Relaxed structures from a DFT study of these cases, among others:
- the reaction AlBr2* + F* + HBr(g) → AlBr3* + HF(g) at a top Al atom (originally bonded to 5 F) on α-AlF3(11-20)
- the reaction AlBr3* → Al vacancy + AlBr3(g) at a top Al atom (originally bonded to 5 F) on α-AlF3(11-20)
- the reaction Al* + 3 F* → Al vacancy + AlF3(g) at a top Al atom (originally bonded to 5 F) on α-AlF3(11-20)
- the reaction Al* + 3 F* + 3 HBr(g) → Al vacancy + AlBr3(g) + 3 HF(g) at a top Al atom (originally bonded to 5 F) on α-AlF3(11-20)
- the vacancy left by removing a top Al atom (originally bonded to 5 F) and 3 F on α-AlF3(11-20)
- the etch reaction AlF3(s) + 3 HBr(g) → AlBr3(g) + 3 HF(g) of bulk AlF3 (R-3c)
- gaseous AlBr3
- the reaction AlBr2* + F* + SiBr4(g) → AlBr3* + SiFBr3(g) at a top Al atom (originally bonded to 5 F) on α-AlF3(11-20)

They can include metastable forms and reference structures, such as a clean host or a free molecule. Learned potentials proposed many of the starting structures, and made any amorphous part.

A slab (Al32Br3F93), relaxed in r2SCAN+rVV10 with the first 20 atoms held:
128
Lattice="11.8504 0 0 4.3882 11.694 0 0 0 30" pbc="T T F"
F 0.965 1.328 6.005
F 8.915 1.521 6.021
F 5.028 4.251 6.005
F 12.96 4.435 6.013
F 9.062 7.156 6.022
F 5.164 7.356 6.008
F 13.143 10.1 6.006
F 9.213 10.267 6
F 6.961 2.878 6.901
F 11.018 5.801 6.902
F 15.077 8.724 6.902
F 7.287 11.648 6.902
Al 1.901 1.391 7.354
Al 7.961 1.445 7.357
Al 5.964 4.315 7.354
Al 12.016 4.366 7.356
Al 10.017 7.234 7.358
Al 4.225 7.288 7.354
Al 8.283 10.21 7.353
Al 14.081 10.161 7.354
F 12.881 2.876 7.973
F 5.094 5.801 7.97
F 9.156 8.726 7.973
F 13.211 11.648 7.974
F 3.369 2.076 8.115
F 2.762 6.617 8.132
F 6.816 9.518 8.113
F 15.545 10.845 8.119
F 6.505 0.774 8.16
F 10.554 3.693 8.157
F 7.423 4.982 8.166
F 11.473 7.912 8.153
F 13.491 9.269 8.749
F 1.318 0.5 8.753
F 8.536 2.328 8.773
F 5.381 3.42 8.752
F 12.603 5.261 8.751
F 9.446 6.348 8.773
F 4.804 8.175 8.755
F 8.874 11.105 8.751
F 10.85 1.423 9.238
F 3.077 4.353 9.217
F 7.127 7.246 9.243
F 11.179 10.193 9.241
Al 16.132 11.624 9.649
Al 3.953 2.861 9.653
Al 9.953 2.896 9.694
Al 8.034 5.781 9.701
Al 14.024 5.83 9.66
Al 6.228 8.735 9.655
Al 12.072 8.704 9.673
Al 10.288 11.678 9.678
F 4.914 1.417 10.122
F 13.047 7.266 10.123
F 5.256 10.182 10.108
F 8.991 4.335 10.153
F 2.531 2.248 10.54
F 7.66 9.349 10.521
F 11.344 3.545 10.609
F 6.643 5.145 10.628
F 3.557 6.444 10.604
F 14.723 11.021 10.565
F 7.261 0.594 10.67
F 10.704 8.108 10.658
F 0.494 0.77 11.131
F 4.594 3.693 11.137
F 13.403 4.972 11.122
F 5.605 7.889 11.13
F 12.709 9.566 11.123
F 9.31 2.044 11.182
F 8.694 6.621 11.184
F 9.656 10.833 11.152
F 15.104 8.738 11.542
F 7.252 11.635 11.474
F 6.946 2.851 11.7
F 11.074 5.859 11.702
Al 1.923 1.374 12.007
Al 8.215 10.212 11.999
Al 14.131 10.161 12.026
Al 5.977 4.321 12.09
Al 12.02 4.369 12.074
Al 4.185 7.299 12.075
Al 7.914 1.412 12.151
Al 10.086 7.29 12.152
F 12.895 2.854 12.469
F 5.07 5.807 12.488
F 9.117 8.753 12.515
F 13.198 11.608 12.534
F 3.386 1.906 12.892
F 6.772 9.621 12.852
F 10.615 3.812 13.028
F 15.509 10.749 13.003
F 7.359 4.895 13.069
F 2.744 6.771 13.056
F 6.545 0.841 13.212
F 11.437 7.907 13.193
F 1.376 0.546 13.524
F 3.102 4.303 13.479
F 4.786 8.146 13.541
F 13.559 9.261 13.46
F 8.681 11.088 13.51
F 5.386 3.504 13.593
F 12.673 5.131 13.56
F 9.448 6.496 13.648
F 8.562 2.19 13.651
F 10.918 1.445 13.789
F 7.037 7.214 13.798
F 10.982 10.175 13.879
Al 3.87 2.873 14.29
Al 6.281 8.777 14.32
Al 10.009 2.905 14.411
Al 2.335 5.655 14.396
Al 8.021 5.807 14.435
Al 16.168 11.638 14.386
Al 12.17 8.987 14.496
Al 10.044 11.629 14.479
F 8.971 4.324 14.82
F 5.277 10.17 14.836
F 4.832 1.51 14.894
F 7.44 9.02 15.473
F 10.809 2.944 15.843
Br 4.196 5.852 15.784
Br 12.689 6.985 15.817
F 12.595 9.934 15.778
F 15.377 11.684 15.821
Br 2.188 2.863 15.86
F 7.459 5.989 15.966
F 10.162 11.205 16.052
